L1₀-ordered AuAg (1 0 1) surface, slab thickness = 9.6 Å | PBE | surface energy 0.76 J/m2
PtCuAl4 (I422), (100) surface, 12.1 Å film | PET-OMAD-S (machine-learned potential) | surface energy 1.48 J/m2
W2GeSi (11-20) surface (P-6m2, #187), slab thickness = 9.4 Å | PBEsol | surface energy 2.38 J/m2
rock-salt AgCl (0 0 1) surface (Fm-3m, #225), slab thickness = 8.2 Å | TPSS (remark: doubtful: it includes the strain energy of another functional's geometry) | surface energy 0.11 J/m2
CdGePAs (11-20) surface (R3m, #160), slab thickness = 6.1 Å | PBE (remark: doubtful: it includes the strain energy of another functional's geometry) | surface energy 0.28 J/m2
In3Ga2P3As2 (R3m), (11-20) surface, 8.2 Å film | PBE+D3 (remark: doubtful: it includes the strain energy of another functional's geometry) | surface energy 0.68 J/m2
K2PbSiTe4 (0 1 0) surface (C2/m, #12), slab thickness = 8.4 Å | PET-MAD-S 1.6 (machine-learned potential) | surface energy -0.07 J/m2
Ge3Si2C (Imm2), (100) surface, 5.4 Å film | PET-MAD-S 1.6 (machine-learned potential) | surface energy 1.07 J/m2
bcc Ta (1 1 0) surface, slab thickness = 4.6 Å | EAM (force field) | surface energy 1.95 J/m2 [expt.: Ta (bcc, Im-3m): mean surface energy 2.8 J/m²]
WC-type VN (11-20) surface (P-6m2, #187), slab thickness = 4.1 Å | PBEsol (remark: doubtful: it includes the strain energy of another functional's geometry) | surface energy 3.56 J/m2
Zr3CN2 (0 0 1) surface (I4/mmm, #139), slab thickness = 13.8 Å | PBE (remark: doubtful: it includes the strain energy of another functional's geometry) | surface energy 1.11 J/m2
Mo5As4 (I4/m), (110) surface, 6.8 Å film | PBEsol | surface energy 1.29 J/m2